crystal	space group	case	functional	remark	result
α-cristobalite SiO2(101) with a single-silanol density of 4.9 nm⁻²	-	band of the symmetric C-H stretch of CH3 bonded to C (3 modes per cell) at the reacting site after the step O-HfCl3* + tBuOH → O-HfCl2(OtBu)* + HCl (earlier: HfCl4 binds at O-H and loses Cl as HCl), slab model with a cell area of 1.6 nm²	r²SCAN+rVV10	such values missed their lab check in r2SCAN+rVV10; the product may have lower forms	intensity-weighted harmonic frequency ΣI_iω_i/ΣI_i 3010 cm^-1; anharmonic wavenumber estimated from a Morse potential 2883 cm^-1; ν̃_harm with H replaced by ²H 2163 cm^-1
Si(110):H (1 H per top Si)	-	etch step H(g) → H (on the site's neighbour Si), with the surface's Si-Si parted (the first reaction of H• near the Si-Si chain bond of (*Si)(*SiH)2SiH), lateral cell size: 1.25 nm²	r²SCAN+rVV10	not checked against measurements	ΔE (separated reactants → product) -0.94 eV
β-Si3N4(0001) with 6.0 NH2 and 6.0 NH per nm²	-	band of the bend of NH bonded to two Si (the lower in wavenumber of 2 such; 3 modes per cell) at the reacting site before the step N-H* + HfBr4 → N-HfBr3* + HBr, 1.5 nm² cell	DFT-PBEsol	such values missed their lab check in r2SCAN+rVV10	intensity-weighted harmonic frequency ΣI_iω_i/ΣI_i 838 cm^-1
gaseous Si(OH)2(OMe)2	-	name: dihydroxydimethoxysilane	G0W0@ωB97X-D3(BJ)//ωB97X-D3(BJ)	not checked against measurements	binding energy of occupied level 12, counted from the highest, with levels of like energy grouped 22.7 eV; binding energy of occupied level 13, counted from the highest, with levels of like energy grouped 31.2 eV; binding energy of occupied level 14, counted from the highest, with levels of like energy grouped 32.3 eV
amorphous In-Ga-Zn-O (In:Ga:Zn = 3:2:1)	-	O atom (neighbours Ga at 1.84 Å (which has 4 O), Zn at 1.91 Å (4 O), Zn at 1.92 Å (5 O)), defect-free, melt-quenched sample 4, broadened by 1 eV, energy scale aligned to the experimental peak of ZnO	r²SCAN with half a core hole	such values missed their lab check; a learned potential made the glass	oxygen K-edge XAS onset (0.25 Mb cross-section threshold) 532.35 eV; centre of gravity of the oxygen K-edge X-ray absorption spectrum over 528–548 eV 538.99 eV; 1st peak energy in O K-XANES (of 3 peaks) 535.2 eV; O K-edge photoabsorption peak location (no. 2 of 3) 537.8 eV; photon energy at the 3rd of 3 O K-edge absorption maxima 542.7 eV
O vacancy close to the In0.5Ga0.5As(110)/Al2O3 interface	-	in amorphous Al2O3 on top of In0.5Ga0.5As(110), 0.3 Å away from their boundary, interface 1	DFT (r2SCAN)	one site in one model; shallow levels aren't counted; includes a wider rearrangement of the stack	sole stable charge state within the In0.5Ga0.5As band gap 0.00 e
bare Ru(0001) surface	-	band of the symmetric Ti-Cl stretch of Cl bonded to Ru and Ti (mixed with the Ru-Cl stretch of Cl bonded to Ru and Ti; one mode per cell) at the reacting site before the step TiCl3* → TiCl2* + Cl* (earlier: TiCl4 dissociates at its bond to Cl), slab model with a cell area of 1.0 nm²	DFT-PBEsol	not checked against measurements	infrared intensity per cell for polarization perpendicular to the surface 8.1 km/mol
amorphous Ga-Zn oxide (Ga:Zn = 1:2)	-	O atom (bonded to 1 Ga and 3 Zn; 2.61 Å from the defect) at interstitial H (charge -1; as a hydroxyl; nearest metals Zn at 2.2 Å, Zn at 2.4 Å, Zn at 2.4 Å, Zn at 2.4 Å and Zn at 2.7 Å)	DFT (r2SCAN)	not checked against measurements; a learned potential made the glass; metals trap two of the electrons, and in HSE06 such forms are almost never as stable as charge +1; includes a lasting rearrangement of the glass; without the cell's charged background, about 0.2 eV higher per unit of positive charge; with the core hole its sign may differ	initial-state O 1s core-level binding energy shift relative to the O average in the defect-free film -0.35 eV; initial-state contribution to the O 1s binding energy shift, referenced to the same atom with no defect present -0.52 eV
H_i defect in amorphous In-Ga-Zn oxide, cation ratio In:Ga:Zn = 3:1:1	-	simulation cell of 168 atoms, sample ID 7	HSE06 (relaxed in HSE06) + transition-state theory with r²SCAN prefactors	a learned potential made the glass; the activation energy is too high, to judge by measurements	log10 of the diffusion pre-exponential factor D_0 in cm²/s, charge state +1, 100 to 400 °C -1.1
hydrolytic cleavage of the scandium–nitrogen bond of the ScN model compound ScF2(H2O)-NHSc(OH)2(H2O) by H2O in an aqueous medium	-	extra explicit H2O: 3, medium: pure water, reaction: hydrolysis	ωB97M-V/SMD//B3LYP-D4	this method missed its lab check; includes the metal's uptake of water; the metal may hold too few waters; forms with a further bridge, which can be much lower, were left out	ΔG(separated reactants → reactant complex) at 25 °C -82.8 kJ mol⁻¹; ΔG(TS) relative to separated reactants (Sc–N bond breaking, H transfer, 25 °C) -37.7 kJ mol⁻¹; Gibbs free energy of the product complex relative to the separated reactants at 25 °C -147.2 kJ mol⁻¹
amorphous In-Ga-Zn-O (In:Ga:Zn = 1:1:2)	-	Ga atom (bonded to 4 O; 3.74 Å from the defect) at an O vacancy (charge 0; the missing O was bonded to 1 Ga and 3 Zn; nearest metals Ga at 1.4 Å, Zn at 1.7 Å, Zn at 1.7 Å, Zn at 2.3 Å and Zn at 3.3 Å)	DFT (r2SCAN)	not checked against measurements; a learned potential made the glass; with the core hole its sign may differ	initial-state Ga 1s core-level binding energy shift relative to the Ga average in the defect-free film -0.09 eV; initial-state contribution to the Ga 1s binding energy shift, referenced to the same atom with no defect present -0.07 eV
wurtzite GaN	P63mc	interstitial H next to interstitial N, net spin 0 μB at charge +2 and 1 μB at charge +1	hybrid DFT (HSE06)	the pair isn't bound at some charges; such values missed their lab check	0 K emission peak width (FWHM) for capture of a CBM electron by the +2 charge state 0.51 eV
an extra Cl atom in amorphous Ru37Ta37N26	-	in one cell, at the highest saddle of the easiest endless path, with nearby atoms Ru 2.25, Ru 2.26, Ru 2.33, Ru 2.37, Ru 2.44, Ta 2.47 Å away, without zero-point energy	RPBE on rescaled r²SCAN geometries	not checked against measurements; an unconverged hop may be higher; for H in metallic glasses such barriers are mostly above the measured ones; a learned potential made the glass	overall activation barrier per atom for permeation from Cl2 in the gas phase 3.78 eV
amorphous In-Ga-O with In:Ga = 2:1	-	O atom (bonded to 3 In at 2.05 to 2.15 Å), defect-free, melt-quenched sample 6	r²SCAN with semicore states	such values missed their lab check; a learned potential made the glass	¹⁷O QCC (C_Q) 4.70 MHz
O at the Σ9 symmetric tilt GB in bcc W with boundary plane (114) and tilt axis [1-10]	-	interstitial impurity, 1.17 impurity atoms per nm²	PBEsol + Landauer transport	the same calculation in r2SCAN missed its lab check on pure metals' clean boundaries; may not be converged	solute-induced increase in specific grain boundary resistance 0.060 fΩ m²; area-normalized resistance 1.28 fΩ m²; average electron reflection coefficient 55.0 %; Landauer conductance per unit cross-sectional area 0.4291 ×10¹⁵ S/m²
unmodified HfO2(-111) in the monoclinic phase	-	ordered monolayer of the carboxylic acid C7H5F9O2 (R-COOH → RCOO* + H*, R = 1H,1H,2H,2H-perfluorohexyl, H* on a surface anion), 2.29 molecules/nm², 1 per cell	rev-vdW-DF2	this kind of calculation missed its lab check; such changes were mostly too negative	coating-induced vacuum level shift without band bending -0.39 eV
m-zirconium(IV) oxide	-	Mo_Zr center, charge 0, spin 1, about C1 symmetry, nucleus: Zr with 7 O at 2.06 to 2.26 Å, 3.45 Å from the atom with the most spin	PBEsol on HSE06 geometries	not checked against measurements	⁹¹Zr nuclear quadrupole coupling constant (NQCC) -22.0 MHz
InSb (F-43m) at a substitutional Be doping level of 9.0×10²⁰ cm⁻³ (In-site dopant fraction x = 6.25%)	-	ordered neutral dopants, r2SCAN+rVV10 lattice parameters of the pristine host, spin-orbit coupling neglected	LAK on r²SCAN geometries	not checked against measurements	root-mean-square matrix element for hole scattering by dopants, multiplied by the cell volume, at wavevector transfer 0.68 Å⁻¹ and 0.27 eV from the band edge 9 eV Å³
antiferrodistortive strontium titanium trioxide	-	Pt_Ti center, charge +1, spin 1/2, about C1 symmetry, nucleus: O with 1 Pt at 1.93 Å, 1 Ti at 2.07 Å and 3 Sr at 2.64 to 2.78 Å, 1.93 Å from the atom with the most spin	hybrid DFT (HSE06)	some of the distortion may be the host's own	local p-channel spin population (PAW-sphere projection) 0.112 electrons
Pb single atom on a free-standing 1H-WS2 monolayer with a single O-for-S substitution in the top S layer	-	landing site when arriving from above	r²SCAN+rVV10	this method missed its lab check	z − z_mid, with z_mid the mid-plane of the sheet 3.53 Å
4H-carborundum	-	(Al_Si + B_Si) complex, lowest-energy configuration for each charge state	hybrid DFT (HSE06)	not checked against measurements	defect relaxation volume in charge state -1 at E_F = E_VBM 0.2 Å³; charge-state -1 relaxation volume, Fermi level pinned to the conduction band edge -0.2 Å³; change in formation energy per unit tensile biaxial strain in the (001) plane for charge state -1 with the Fermi level at the valence band maximum 3 meV/%; minimum ∂E_form/∂ε over orientations, uniaxial tension along [100] with lateral relaxation, charge state -1, Fermi level at E_v -15 meV/%; upper limit over orientations of the formation energy vs. tensile strain slope, uniaxial stress along [100], charge -1, Fermi energy at the valence band edge 34 meV/%
amorphous In-Ga-O with In:Ga = 3:1	-	O atom (bonded to 4 In; 2.67 Å from the defect) (the lower in coupling of 2 such) at an O vacancy holding two H (charge 0; as two H on metals; the missing O was bonded to 3 In and 1 Ga; nearest metals In at 2.1 Å, Ga at 2.2 Å, In at 2.3 Å, In at 2.4 Å and In at 3.3 Å)	DFT (r2SCAN)	such values missed their lab check; a learned potential made the glass	¹⁷O QCC (C_Q) 2.16 MHz; electric field gradient asymmetry parameter 0.76
gaseous MoOI2	-	name: diiodooxomolybdenum	binary-encounter-Bethe (BEB) theory on G0W0 levels//ωB97X-D3(BJ)	not checked against measurements	peak total electron-impact ionisation cross-section 17.0 Å²; electron energy at which the ionization cross section peaks 61 eV
amorphous Ga-Zn oxide (Ga:Zn = 5:1)	-	O atom (bonded to 3 Ga and 1 Zn; to 2 Ga and 1 Zn without the defect; 2.89 Å from the defect) at interstitial H (charge -1; as a hydroxyl; nearest metals Zn at 2.2 Å, Ga at 2.6 Å, Ga at 2.7 Å, Ga at 2.8 Å and Ga at 2.9 Å)	HSE06 on r²SCAN geometries	such values missed their lab check; a learned potential made the glass; metals trap two of the electrons; includes a lasting rearrangement of the glass	¹⁷O QCC (C_Q) -2.99 MHz
F⁻-induced Si–O bond scission of Si(OH)3-OH in water	-	associative pathway, 2 additional explicit waters, etchant concentration 1 mol/L	LC-ωPBE-D3(BJ)/SMD//B3LYP-D4	this method missed its lab check	ΔG(separated reactants → reactant complex) at 25 °C 2.3 kJ mol⁻¹; Gibbs energy of activation Δ‡G for TS1 measured from the isolated reactants (formation of the Si-F bond, 25 °C) 27.5 kJ mol⁻¹; free energy ΔG of the reaction intermediate referenced to infinitely separated reactants (adduct, 25 °C) 20.1 kJ mol⁻¹; ΔG(TS2, Si–O cleavage + H transfer) vs. separated reactants at 25 °C 71.7 kJ mol⁻¹; Gibbs free energy of the product complex relative to the separated reactants at 25 °C 19.3 kJ mol⁻¹
adsorbed CHCCHCHCO on Ir(100)	-	-	rev-vdW-DF2	-	net adsorbate charge (Bader partitioning of the electron density) -0.56 e; ΔΦ upon adsorption (1 adsorbate per 1.19 nm²) -0.31 eV; top harmonic vibrational frequency of the adsorbed species 3022 cm^-1
amorphous-phase In2O3	-	O atom (bonded to 3 In; to 4 In without the defect; 3.94 Å from the defect) at two interstitial H from a split H2 (charge 0; as one H on metal and a hydroxyl; the metals nearest to either H are In at 1.9 Å, In at 2.1 Å, In at 2.6 Å, In at 2.6 Å and In at 3.1 Å)	LAK on r²SCAN geometries	such values missed their lab check; a learned potential made the glass; includes a lasting rearrangement of the glass	¹⁷O QCC (C_Q) 4.65 MHz
non-crystalline InGaZnO4 formed by cooling at 270 kelvin per picosecond	-	O atom (bonded to 1 In, 1 Ga and 2 Zn; 3.08 Å from the defect) at an O vacancy (charge +2; the missing O was bonded to 1 In, 1 Ga and 1 Zn; nearest metals Zn at 1.9 Å, In at 2.2 Å, Zn at 2.5 Å, Ga at 3.1 Å and Zn at 3.4 Å)	DFT (r2SCAN)	not checked against measurements; a learned potential made the glass; includes a lasting rearrangement of the glass; without the cell's charged background, about 0.2 eV higher per unit of positive charge; with the core hole its sign may differ	initial-state O 1s core-level binding energy shift relative to the O average in the defect-free film 0.41 eV; initial-state contribution to the O 1s binding energy shift, referenced to the same atom with no defect present 0.10 eV
amorphous Ga-Zn-O with Ga:Zn = 1:1	-	O atom (bonded to 3 Ga; 2.22 Å from the defect) at an O vacancy (charge 0; the missing O was bonded to 2 Ga and 1 Zn; nearest metals Ga at 1.4 Å, Zn at 1.9 Å, Ga at 2.0 Å, Ga at 3.3 Å and Ga at 3.4 Å)	HSE06 on r²SCAN geometries	such values missed their lab check; a learned potential made the glass	¹⁷O QCC (C_Q) 6.41 MHz
amorphous In-Ga-Zn-O (In:Ga:Zn = 2:3:1)	-	Zn atom (bonded to 4 O; 3.58 Å from the defect) at an O vacancy holding one H (charge +1; as H on metal; the missing O was bonded to 2 In and 2 Ga; nearest metals Ga at 1.9 Å, In at 2.3 Å, Ga at 2.5 Å, In at 2.8 Å and Ga at 3.6 Å)	DFT (r2SCAN)	not checked against measurements; a learned potential made the glass; without the cell's charged background, about 0.2 eV higher per unit of positive charge; with the core hole its sign may differ	initial-state Zn 1s core-level binding energy shift relative to the Zn average in the defect-free film -0.03 eV; initial-state contribution to the Zn 1s binding energy shift, referenced to the same atom with no defect present 0.11 eV
Si dangling bond (backed by two Si and one Ge) with added F near the interface of SiO2 on Si0.5Ge0.5(001) strained to Si	-	within Si0.5Ge0.5, 0.8 Å from interface no. 2	DFT (r2SCAN)	one site in one model; the site was built around H, so may be tight; a lower structure may be missing; not checked against measurements	detachment energy of fluorine as a free atom, with the charge state staying at 0 5.67 eV; binding energy relative to an isolated F atom (positive if bound) with the Fermi level at the valence band maximum of Si0.5Ge0.5 5.67 eV; F removal energy referenced to the free atom at E_F = (E_c + E_v)/2 of Si0.5Ge0.5 (positive if bound) 5.66 eV; E_b vs. free F atom (E_F = E_c of Si0.5Ge0.5, > 0 if bound) 5.45 eV
iridium(IV) oxide	P4_2/mnm	sulfur trapped by the iridium vacancy, relative to the defect-free crystal, S adjacent to 3 O, H2S as S source and H2 as by-product, pure Ir as reservoir for the removed Ir	r²SCAN+rVV10 on rescaled r²SCAN geometries	not checked against measurements	solution energy without ZPE correction 3.00 eV; solution energy including r2SCAN zero-point energy 2.94 eV